{"compound": "Ru3Ga4", "space_group": "C2/m", "method": "MACE-MPA-0 (machine-learned potential)", "wavenumber of the lowest-lying optical phonon at the Brillouin zone centre (negative if imaginary) [cm⁻¹]": 50.55}
{"compound": "Sr2HfZrO6", "space_group": "I4/m", "method": "SevenNet-l3i5 (machine-learned potential)", "wavenumber of the lowest-lying optical phonon at the Brillouin zone centre (negative if imaginary) [cm⁻¹]": -89.35}
{"compound": "InGaSSe", "space_group": "R3m", "method": "PBE+D3(BJ)", "wavenumber of the lowest-lying optical phonon at the Brillouin zone centre (negative if imaginary) [cm⁻¹]": 48.94}
{"compound": "Ge4S2SeTe", "space_group": "Cm", "method": "PET-OMat-S (machine-learned potential)", "remark": "doubtful: it relaxed to a cell whose proportions differ from the given one's by over 8%", "wavenumber of the lowest-lying optical phonon at the Brillouin zone centre (negative if imaginary) [cm⁻¹]": 51.99}